Computed values

* rhombohedral Mg4As2Te [R-3m, No. 166]: r2SCAN net moment 0.00 μB per atom
* (11-20)-oriented trigonal Ga2Zn6O9 surface [P-31m, No. 162]: r2SCAN surface energy 1.04 J/m²
* monoclinic Al2Si2O7 [C2/m, No. 12]: r2SCAN shear modulus 76 GPa, Young's modulus 202 GPa
* (112)-oriented orthorhombic NbTa3Si2 surface [Cmmm, No. 65]: PBEsol work function 4.24 eV
* KSiB5 [P4mm]: r2SCAN electronic permittivity by r2SCAN 6.91
* orthorhombic InCuBaS3 [Pna2_1, No. 33]: HSE06 calculated band gap 2.04 eV
* GaSiAs [Cmc21]: r²SCAN+rVV10 shear modulus 53 GPa, Young's modulus 130 GPa
* triclinic MgCu5Ba6Li5Ge4Si2S24 [P1, No. 1]: HSE06 calculated band gap 2.92 eV
* KCuGe [P213]: r2SCAN shear modulus 16 GPa, Young's modulus 43 GPa
* MgZr12Al3 [P-6m2]: r2SCAN energy of formation -0.21 eV per atom
* monoclinic Al4MgGeN6 [P2_1, No. 4]: HSE06 calculated least direct gap 4.77 eV, calculated band gap with spin-orbit coupling 4.77 eV
* K2FeSi3O9 [P-1]: r²SCAN+U bulk modulus 77 GPa
* (012)-oriented orthorhombic Al10Cu2La surface [Fmmm, No. 69]: r2SCAN surface energy 1.01 J/m²
* rhombohedral TcCuO4 [R-3, No. 148]: r²SCAN+U+rVV10 net moment 0.00 μB per atom
* (20-23)-oriented hexagonal Cu4LaBa surface [P6/mmm, No. 191]: r2SCAN surface energy 0.86 J/m²
* VO2F [Cc]: r2SCAN energy of formation -2.64 eV per atom
* ZrIrHg [Cmcm], (100) surface: LDA surface energy 1.45 J/m²
* monoclinic K2BaV2O16P4 [Cm, No. 8]: r²SCAN+U volume 15.1 Å³ per atom
* NaLaSe2 [C2/m]: r2SCAN net moment 0.00 μB per atom
* A15 Nb3Sb: r2SCAN bulk modulus 181 GPa
* (102)-oriented orthorhombic WY2O6 surface [P2_12_12_1, No. 19]: r2SCAN surface energy 1.09 J/m²
* monoclinic NbO5N [C2/c, No. 15]: rev-vdW-DF2 volume 12.8 Å³ per atom
* triclinic Sc8CaSiS10 [P1, No. 1], He interstitial defect (He(i)): r2SCAN binding energy of one added He atom -0.34 eV, volume that one added He atom takes up 3.8 Å³, change of the cell's net moment with one He atom added 0.00 μB
* (010)-oriented orthorhombic SbO5As surface [P2_12_12_1, No. 19]: HSE06, as a correction to r²SCAN+rVV10 ionisation energy by HSE06 10.74 eV